Relaxed structures from a DFT study of interstitial Zn at the Ga core of the perfect 60° dislocation in GaAs (F-43m)

They can include metastable forms and reference structures, such as a clean host or a free molecule. Learned potentials proposed many of the starting structures, and made any amorphous part.

The defect in the dipole's cell (As288Ga288Zn, charge -1, net moment 1 μB), relaxed in r2SCAN:
577
Lattice="18.9511 -19.7375 -0.8986 22.6495 19.7375 0.508 0 0 16.0337" pbc="T T T"
As 24.771 -0.439 -0.188
Ga 26.98 0.496 -0.219
As 22.995 -3.716 0.023
Ga 18.331 -2.881 0.004
Ga 25.297 -2.874 0.029
Ga 23.169 -6.178 0.147
As 16.095 -3.754 0.088
As 20.653 -16.861 0.207
Ga 23.031 -16.027 0.205
As 23.192 -13.56 0.236
As 25.606 -10.276 0.233
Ga 20.922 -9.456 0.224
As 20.864 -6.997 0.167
As 27.955 -6.921 0.209
Ga 16.263 -6.195 0.224
As 30.331 -3.43 0.171
Ga 16.125 -16.038 0.259
As 16.275 -13.583 0.323
Ga 25.555 -12.766 0.253
Ga 18.578 -12.743 0.263
As 18.619 -10.288 0.267
Ga 27.953 -9.438 0.272
Ga 30.3 -5.981 0.269
Ga 14.066 -9.48 0.385
As 14.008 -7.058 0.39
Ga 11.643 -3.02 0.417
As 11.139 -0.645 0.387
As 11.783 -10.288 0.51
Ga 32.906 -2.745 0.471
Ga 9.471 -6.371 0.62
As 7.159 -7.051 0.725
As 9.47 -3.988 0.744
As 40.441 -0.437 0.655
As 33.526 -0.316 0.68
Ga 35.924 0.438 0.661
As 36.466 2.865 0.828
Ga 5.171 -2.857 0.873
Ga 1.208 0.44 1.043
Ga 32.134 3.974 1.009
Ga 34.441 7.044 0.958
As 5.718 -0.442 1.07
Ga 8.141 0.331 1.066
As 8.827 2.743 1.139
As 32.128 6.363 1.061
As 29.893 3.135 1.171
Ga 29.811 10.278 1.165
Ga 11.36 3.453 1.269
As 11.317 6.002 1.254
Ga 13.654 6.924 1.334
Ga 27.559 7.074 1.252
As 13.659 9.441 1.283
As 27.519 9.495 1.265
Ga 25.33 13.587 1.34
Ga 25.441 3.744 1.432
As 18.405 6.151 1.415
As 25.309 6.19 1.367
Ga 20.711 6.981 1.412
As 20.668 9.443 1.379
Ga 16.004 10.274 1.353
Ga 22.972 10.28 1.355
As 23.027 12.736 1.378
As 16.064 12.758 1.351
Ga 18.422 13.561 1.395
As 18.629 16.026 1.448
As 25.505 16.039 1.415
As 14.444 -0.543 1.55
As 16.253 2.835 1.471
As 23.206 2.86 1.525
Ga 18.556 3.686 1.503
Ga 20.999 16.862 1.461
Ga 16.673 0.387 1.677
As 21.342 -0.444 1.774
As 28.264 -0.357 1.796
Ga 23.593 0.418 1.769
As 19.51 -3.719 2.032
Ga 21.784 -2.884 1.997
Ga 30.274 0.899 1.987
As 26.599 -3.655 2.068
Ga 14.929 -2.929 2.074
Ga 28.951 -2.771 2.109
Ga 19.541 -16.024 2.217
Ga 22.04 -12.734 2.24
As 22.091 -10.269 2.23
Ga 24.422 -9.453 2.227
As 17.415 -7.016 2.229
As 24.385 -6.978 2.165
Ga 19.692 -6.173 2.163
Ga 26.714 -6.134 2.188
As 17.206 -16.883 2.25
As 19.711 -13.565 2.26
Ga 15.178 -12.732 2.342
As 29.119 -10.316 2.297
Ga 17.479 -9.462 2.276
As 31.475 -6.882 2.308
As 15.196 -10.297 2.374
Ga 12.867 -6.265 2.412
Ga 33.857 -6.118 2.449
As 12.747 -3.853 2.4
Ga 10.636 -9.521 2.538
As 34.018 -3.634 2.499
As 10.611 -7.123 2.597
Ga 36.455 -2.864 2.557
As 36.981 -0.431 2.662
Ga 39.361 0.419 2.666
Ga 32.572 0.714 2.719
Ga 6.072 -6.208 2.753
Ga 8.46 -3.095 2.79
As 6.159 -3.777 2.852
Ga 35.459 3.784 2.851
As 35.538 6.208 2.939
As 2.287 -0.417 3.037
As 33.171 3.074 2.972
As 9.051 -0.728 3.094
Ga 4.66 0.436 3.072
As 5.213 2.864 3.105
Ga 7.659 3.622 3.137
Ga 30.992 7.116 3.09
As 30.962 9.518 3.147
Ga 28.763 3.907 3.193
As 7.763 6.113 3.163
As 28.713 6.315 3.243
Ga 10.142 6.894 3.237
As 12.67 2.706 3.313
Ga 12.489 10.326 3.262
Ga 26.392 10.305 3.284
As 26.424 12.741 3.329
Ga 13.146 0.236 3.432
As 26.599 2.914 3.443
Ga 14.99 3.636 3.432
As 14.88 6.121 3.362
As 21.881 6.159 3.424
Ga 17.208 6.965 3.405
Ga 24.16 7.007 3.374
As 17.181 9.441 3.365
As 24.111 9.456 3.353
Ga 19.509 10.263 3.383
As 19.573 12.728 3.394
Ga 21.902 13.562 3.393
Ga 24.438 16.888 3.436
As 19.765 2.857 3.535
Ga 22.04 3.703 3.512
As 22.105 16.02 3.453
As 17.89 -0.446 3.733
Ga 20.149 0.41 3.735
As 24.827 -0.43 3.803
Ga 27.055 0.498 3.755
As 23.013 -3.707 4.027
Ga 18.329 -2.88 4.012
Ga 25.323 -2.869 4.033
As 16.094 -3.755 4.097
As 20.655 -16.859 4.212
Ga 23.033 -16.025 4.212
As 23.193 -13.558 4.243
As 25.608 -10.273 4.241
Ga 20.927 -9.452 4.231
As 20.871 -6.991 4.174
As 27.958 -6.917 4.218
Ga 16.263 -6.195 4.233
Ga 23.179 -6.17 4.153
As 30.336 -3.432 4.197
Ga 16.128 -16.037 4.268
As 16.277 -13.581 4.331
Ga 25.557 -12.763 4.261
Ga 18.58 -12.741 4.271
As 18.622 -10.285 4.274
Ga 27.955 -9.435 4.282
Ga 30.304 -5.987 4.284
Ga 14.066 -9.481 4.393
As 14.007 -7.059 4.398
Ga 11.643 -3.019 4.425
As 11.138 -0.645 4.395
As 11.782 -10.29 4.518
Ga 32.882 -2.739 4.491
Ga 9.471 -6.369 4.629
As 7.158 -7.048 4.733
As 40.454 -0.44 4.651
As 33.504 -0.311 4.702
Ga 35.922 0.443 4.677
As 9.469 -3.987 4.753
As 36.466 2.869 4.835
Ga 5.173 -2.857 4.883
Ga 1.217 0.441 5.045
Ga 32.141 3.963 5.008
Ga 34.442 7.041 4.965
As 5.717 -0.441 5.079
Ga 8.14 0.331 5.075
As 8.827 2.744 5.147
As 32.13 6.354 5.067
As 29.908 3.102 5.176
Ga 29.81 10.283 5.172
Ga 11.36 3.453 5.277
As 11.317 6.004 5.262
Ga 13.653 6.927 5.341
Ga 27.561 7.075 5.264
As 13.657 9.447 5.288
As 27.519 9.496 5.274
Ga 25.331 13.588 5.349
Ga 25.454 3.739 5.444
As 18.406 6.149 5.424
As 25.313 6.186 5.374
Ga 20.711 6.981 5.422
As 20.669 9.442 5.389
Ga 16.004 10.272 5.359
Ga 22.973 10.279 5.365
As 23.028 12.736 5.388
As 16.065 12.758 5.358
Ga 18.426 13.555 5.401
As 25.508 16.039 5.425
As 16.253 2.834 5.48
As 23.216 2.859 5.532
Ga 18.556 3.685 5.513
As 18.63 16.019 5.453
Ga 21.004 16.861 5.465
As 14.441 -0.543 5.559
Ga 16.669 0.386 5.687
As 21.367 -0.438 5.774
As 28.281 -0.359 5.817
Ga 23.629 0.42 5.767
As 19.515 -3.715 6.036
Ga 21.791 -2.881 6
As 26.606 -3.654 6.08
Ga 14.928 -2.929 6.083
Ga 28.96 -2.774 6.145
Ga 30.284 0.894 6.104
Ga 19.547 -16.021 6.223
Ga 22.043 -12.732 6.248
As 22.094 -10.267 6.237
Ga 24.424 -9.451 6.235
As 17.417 -7.012 6.236
As 24.388 -6.975 6.173
Ga 19.695 -6.17 6.169
Ga 26.717 -6.134 6.2
As 17.214 -16.88 6.256
As 19.714 -13.563 6.267
As 29.119 -10.315 6.306
Ga 17.482 -9.458 6.283
As 31.476 -6.883 6.323
Ga 15.183 -12.727 6.35
As 15.198 -10.293 6.381
Ga 12.867 -6.265 6.42
As 12.746 -3.852 6.409
Ga 10.636 -9.52 6.545
Ga 33.858 -6.123 6.458
As 34.022 -3.638 6.493
As 10.61 -7.122 6.605
Ga 36.464 -2.869 6.564
As 37.021 -0.439 6.648
Ga 39.388 0.42 6.66
Ga 6.071 -6.208 6.763
Ga 8.46 -3.095 6.8
Ga 32.607 0.731 6.766
As 6.159 -3.777 6.863
Ga 35.473 3.793 6.862
As 35.542 6.215 6.948
As 2.286 -0.416 7.045
As 33.183 3.092 6.982
As 9.051 -0.729 7.102
Ga 4.66 0.436 7.08
As 5.212 2.864 7.112
Ga 7.658 3.622 7.146
Ga 30.991 7.119 7.092
Ga 28.779 3.895 7.204
As 7.763 6.114 7.171
As 28.717 6.306 7.25
Ga 10.141 6.894 7.245
As 30.961 9.52 7.152
As 12.669 2.706 7.321
Ga 12.489 10.325 7.272
Ga 26.391 10.306 7.294
As 26.424 12.741 7.338
Ga 13.143 0.236 7.44
Ga 14.988 3.637 7.439
As 14.879 6.122 7.369
As 21.882 6.158 7.431
Ga 17.207 6.965 7.412
Ga 24.162 7.003 7.382
As 17.18 9.439 7.371
As 24.111 9.453 7.362
Ga 19.508 10.263 7.391
As 19.572 12.727 7.404
Ga 21.901 13.563 7.401
Ga 24.439 16.889 7.443
As 19.768 2.857 7.542
As 26.609 2.911 7.455
Ga 22.044 3.701 7.519
As 22.106 16.021 7.46
As 17.897 -0.445 7.736
Ga 20.158 0.41 7.734
As 24.835 -0.43 7.816
Ga 27.064 0.496 7.781
As 23.008 -3.707 8.032
Ga 18.332 -2.879 8.018
Ga 25.315 -2.872 8.04
As 16.096 -3.753 8.104
As 20.656 -16.859 8.22
Ga 23.033 -16.025 8.22
As 25.607 -10.274 8.25
Ga 20.927 -9.451 8.239
As 20.87 -6.991 8.18
As 27.957 -6.919 8.229
Ga 16.265 -6.193 8.24
Ga 23.176 -6.171 8.16
As 30.34 -3.432 8.221
Ga 16.141 -16.03 8.276
As 16.283 -13.576 8.339
As 23.193 -13.558 8.251
Ga 25.556 -12.765 8.27
Ga 18.585 -12.738 8.279
As 18.623 -10.283 8.282
Ga 27.954 -9.437 8.293
Ga 30.303 -5.987 8.304
Ga 14.068 -9.478 8.4
As 14.009 -7.056 8.406
Ga 11.642 -3.02 8.434
As 11.137 -0.645 8.406
As 11.784 -10.284 8.526
Ga 32.91 -2.769 8.513
Ga 9.471 -6.371 8.638
As 7.159 -7.051 8.742
As 40.454 -0.438 8.661
As 33.626 -0.345 8.666
Ga 36.006 0.445 8.667
As 9.469 -3.988 8.762
As 36.485 2.878 8.842
Ga 5.17 -2.857 8.892
Ga 32.139 3.99 9.005
Ga 34.444 7.048 8.973
As 5.715 -0.441 9.088
Ga 8.139 0.331 9.084
Ga 1.216 0.441 9.054
As 32.127 6.375 9.075
As 8.826 2.743 9.155
As 29.919 3.107 9.204
Ga 29.811 10.278 9.183
Ga 11.359 3.452 9.285
As 11.316 6.002 9.27
Ga 13.652 6.926 9.348
Ga 27.56 7.071 9.271
As 13.656 9.444 9.297
As 27.52 9.492 9.28
As 18.405 6.152 9.432
As 25.313 6.181 9.382
Ga 20.711 6.981 9.429
As 20.668 9.443 9.397
Ga 16.003 10.27 9.364
Ga 22.972 10.28 9.373
As 23.026 12.737 9.397
As 16.063 12.752 9.367
Ga 18.421 13.557 9.409
Ga 25.329 13.589 9.358
As 25.504 16.041 9.435
As 16.253 2.835 9.487
As 23.216 2.858 9.538
Ga 18.556 3.686 9.519
Ga 25.457 3.733 9.458
As 18.635 16.021 9.463
Ga 21.004 16.862 9.472
As 14.444 -0.543 9.566
Ga 16.673 0.386 9.692
As 21.36 -0.441 9.777
As 28.305 -0.349 9.839
Ga 23.619 0.417 9.772
As 19.514 -3.716 10.044
Ga 21.789 -2.882 10.008
Ga 30.371 0.871 10.04
As 26.581 -3.661 10.083
Ga 14.929 -2.929 10.091
Ga 19.548 -16.023 10.233
As 22.089 -10.27 10.245
Ga 24.419 -9.457 10.243
As 17.418 -7.01 10.244
As 24.378 -6.981 10.18
Ga 19.695 -6.17 10.177
Ga 26.705 -6.143 10.207
Ga 28.925 -2.783 10.153
As 17.217 -16.881 10.267
As 19.714 -13.564 10.276
Ga 22.041 -12.735 10.256
As 29.117 -10.321 10.315
Ga 17.485 -9.455 10.292
As 31.472 -6.887 10.34
Ga 15.191 -12.718 10.358
As 15.201 -10.286 10.39
Ga 12.867 -6.266 10.429
As 12.748 -3.853 10.417
Ga 33.858 -6.105 10.459
As 34.019 -3.643 10.513
Ga 10.635 -9.522 10.555
As 10.611 -7.124 10.614
Ga 36.435 -2.881 10.563
As 37.028 -0.447 10.669
Ga 39.388 0.418 10.676
Ga 32.823 0.791 10.667
Ga 6.071 -6.209 10.771
Ga 8.46 -3.095 10.808
As 6.158 -3.777 10.87
Ga 35.494 3.814 10.867
As 33.191 3.154 10.987
As 35.55 6.232 10.956
As 9.05 -0.728 11.111
As 2.281 -0.416 11.057
Ga 4.656 0.435 11.09
As 5.21 2.863 11.122
Ga 30.984 7.113 11.111
Ga 7.656 3.62 11.154
Ga 28.777 3.891 11.239
As 7.761 6.11 11.18
As 30.961 9.515 11.164
As 12.669 2.706 11.329
As 28.709 6.304 11.257
Ga 10.14 6.891 11.253
Ga 12.487 10.328 11.279
Ga 26.391 10.305 11.3
As 26.423 12.741 11.345
Ga 13.146 0.236 11.448
Ga 14.989 3.638 11.447
As 14.878 6.123 11.377
As 21.881 6.158 11.439
Ga 17.206 6.969 11.422
Ga 24.161 7.003 11.389
As 17.177 9.445 11.383
As 24.111 9.454 11.369
Ga 19.506 10.266 11.4
As 19.568 12.731 11.413
Ga 21.897 13.565 11.41
As 19.766 2.857 11.548
As 26.606 2.897 11.464
Ga 22.041 3.7 11.525
As 22.098 16.023 11.472
Ga 24.432 16.889 11.454
As 17.895 -0.446 11.743
Ga 20.155 0.409 11.741
As 24.814 -0.434 11.816
Ga 27.051 0.471 11.802
As 23.001 -3.713 12.042
Ga 18.331 -2.881 12.027
Ga 25.304 -2.873 12.048
Ga 31.068 -0.767 11.992
As 16.095 -3.755 12.113
As 20.651 -16.863 12.231
Ga 23.027 -16.031 12.23
Ga 20.927 -9.452 12.248
As 20.867 -6.993 12.19
As 27.92 -6.963 12.237
Ga 16.263 -6.195 12.249
Ga 23.173 -6.175 12.17
As 30.281 -3.484 12.209
Ga 16.152 -16.016 12.284
As 16.287 -13.567 12.348
As 23.185 -13.567 12.261
Ga 25.546 -12.778 12.278
Ga 18.588 -12.734 12.289
As 18.624 -10.281 12.291
As 25.59 -10.294 12.259
Ga 27.932 -9.464 12.299
Ga 30.25 -6.039 12.321
Ga 14.064 -9.482 12.411
As 14.007 -7.06 12.415
Ga 11.643 -3.019 12.442
As 11.138 -0.645 12.412
As 11.78 -10.292 12.536
Zn 32.949 -2.745 12.495
Ga 9.471 -6.371 12.646
As 40.445 -0.44 12.68
As 33.648 -0.283 12.735
Ga 36.027 0.494 12.676
As 7.159 -7.05 12.75
As 9.47 -3.988 12.77
Ga 5.17 -2.857 12.9
As 36.495 2.907 12.854
Ga 34.436 7.038 12.986
As 5.714 -0.441 13.097
Ga 8.137 0.331 13.093
Ga 1.208 0.438 13.068
Ga 32.112 3.954 13.052
As 32.122 6.348 13.086
As 8.825 2.743 13.164
As 29.891 3.073 13.212
Ga 29.81 10.279 13.191
Ga 11.359 3.453 13.294
As 11.316 6.003 13.279
Ga 27.558 7.075 13.278
As 13.656 9.447 13.306
As 27.519 9.495 13.288
As 18.405 6.152 13.44
As 25.311 6.183 13.389
Ga 13.652 6.928 13.357
Ga 20.711 6.982 13.437
As 20.667 9.444 13.405
Ga 16 10.282 13.377
Ga 22.972 10.28 13.38
As 23.025 12.738 13.405
As 16.057 12.767 13.378
Ga 18.416 13.562 13.419
Ga 25.328 13.588 13.366
As 25.504 16.04 13.442
As 16.253 2.835 13.495
As 23.209 2.857 13.546
Ga 18.556 3.686 13.527
Ga 25.448 3.734 13.455
As 18.614 16.026 13.474
Ga 20.988 16.861 13.484
As 14.444 -0.543 13.574
Ga 16.673 0.386 13.7
As 21.353 -0.443 13.787
Ga 23.611 0.415 13.778
As 28.178 -0.362 13.903
Ga 30.284 0.757 13.857
Ga 21.785 -2.885 14.018
As 19.511 -3.719 14.054
As 26.559 -3.677 14.102
Ga 14.929 -2.929 14.099
Ga 28.888 -2.781 14.132
Ga 19.542 -16.025 14.244
As 24.371 -6.989 14.193
Ga 19.693 -6.173 14.187
Ga 26.696 -6.153 14.217
As 17.21 -16.883 14.277
As 19.71 -13.566 14.286
Ga 22.038 -12.739 14.267
As 22.086 -10.275 14.256
As 29.118 -10.321 14.322
Ga 17.48 -9.46 14.301
Ga 24.414 -9.462 14.253
As 17.415 -7.014 14.254
As 31.481 -6.896 14.342
Ga 15.18 -12.729 14.368
As 15.196 -10.295 14.399
Ga 12.867 -6.266 14.437
As 12.747 -3.853 14.425
Ga 33.859 -6.092 14.482
As 34.014 -3.622 14.511
Ga 10.634 -9.523 14.563
As 10.61 -7.125 14.622
Ga 36.428 -2.876 14.59
As 36.997 -0.439 14.689
Ga 39.368 0.417 14.692
Ga 6.071 -6.209 14.779
Ga 8.46 -3.095 14.816
Ga 32.554 0.73 14.751
As 6.159 -3.777 14.878
Ga 35.457 3.787 14.883
As 33.168 3.082 15.012
As 35.539 6.211 14.966
As 9.052 -0.729 15.118
As 2.28 -0.417 15.067
Ga 4.656 0.435 15.1
As 5.21 2.862 15.131
Ga 30.984 7.11 15.115
Ga 7.657 3.62 15.163
Ga 28.762 3.893 15.209
As 7.761 6.11 15.188
As 30.961 9.513 15.171
As 12.67 2.706 15.338
As 28.706 6.305 15.265
Ga 10.14 6.892 15.263
Ga 12.491 10.322 15.293
Ga 26.391 10.305 15.309
As 14.879 6.123 15.386
As 21.881 6.158 15.447
Ga 17.207 6.969 15.429
Ga 24.16 7.004 15.396
As 17.178 9.445 15.389
As 24.111 9.454 15.377
Ga 19.507 10.266 15.408
As 19.568 12.732 15.42
As 26.423 12.741 15.353
Ga 21.897 13.564 15.418
Ga 13.146 0.236 15.456
As 26.588 2.916 15.475
Ga 14.99 3.638 15.455
Ga 22.04 3.701 15.533
As 22.097 16.023 15.478
Ga 24.432 16.888 15.461
As 19.765 2.857 15.558
As 17.894 -0.446 15.754
Ga 20.154 0.409 15.752
